Simulation summary

compound & symmetry & case & functional & remark & result & lab value \\
\hline
HfSrO$_{3}$ & Cmcm, no. 63 & Ir dopant on a Sr site (4-fold site), 1 in 8 & DFT (PBEsol) & doubtful & calculated widest band gap in the vicinity of the Fermi level 1.128 eV & undoped HfSrO3 (cubic perovskite, Pm-3m): band gap = 6.1 eV \\
Zn$_{2}$SrO$_{3}$ & Immm, no. 71 & Ga dopant on a Zn site, 1 in 18 & SevenNet-l3i5+D3(BJ) (machine-learned potential) & - & substitution energy E$_{sub}$ -0.4 eV & - \\
SnHfMg$_{2}$O$_{6}$ & R3, no. 146 & vanadium dopant on a Hf site, 1 in 4 & r2SCAN meta-GGA & - & lattice constant a 5.221 angstrom; unit-cell edge length c 14.07 angstrom; avg. dopant–NN distance (6 neighbors) 1.985 angstrom; change in average atomic volume -1.626 % & - \\
Sn$_{4}$AuK$_{3}$ & Pmmn, no. 59 & Bi dopant on a Sn site (site 2 of 2), 1 in 16 & MS1 & doubtful: it includes the strain energy of another functional's geometry & substitution energy E$_{sub}$ 0.1 eV & - \\
ZnNi$_{2}$Co (11$\bar{2}$0) & R$\bar{3}$m, no. 166 & 5.0 Å film & HSE06 hybrid DFT & doubtful: the run may have ended in a false, metastable or unconverged electronic or spin state & net magnetic moment μ 0.9 Bohr magnetons per atom & - \\
MoW$_{2}$S$_{4}$Te$_{2}$ & Cm, no. 8 & atomically thin sheet, 1 layer & HSE12s & doubtful & CBM depth below vacuum 3.2 eV & - \\
Al$_{2}$AuCa & Cmcm, no. 63 & In dopant on an Al site, 1 in 16 & r2SCAN meta-GGA & - & substitution energy E$_{sub}$ 0.1 eV & - \\
Cu$_{2}$BaO$_{2}$ & I4$_{1}$/amd, no. 141 & Zr dopant on a Cu site, 1 in 12 & N12-SX & doubtful: a hybrid seldom loses a moment, so this one has probably kept a false state from its start & calculated widest band gap in the vicinity of the Fermi level 1.272 eV; calculated energy gap between occupied and unoccupied states 0.000 eV; M$_{tot}$ per cell 0.000 μ_B; largest atomic spin magnetic moment 0.118 μ_B & - \\
Y$_{2}$S$_{2}$Te & Immm, no. 71 & - & r2SCAN meta-GGA & - & atomic volume 30 Å³ per atom & - \\
Hf$_{2}$ScSi$_{2}$ (1 0 0) & P4/mbm, no. 127 & 10.5 Å film & r2SCAN meta-GGA & - & electronic density of states near the Fermi level (within about 0.2 eV) 0.940 states/eV per atom & - \\
2H-SnS$_{2}$ & - & Ta dopant on a Sn site, 1 in 9 & r²SCAN+D3(BJ) & doubtful & M$_{tot}$ per cell 0.999 μ_B & - \\
CoV$_{5}$ (0 1 0) & Cmmm, no. 65 & 18.3 Å film & DFT (PBEsol) & - & specific surface energy 3.2 J/m² & - \\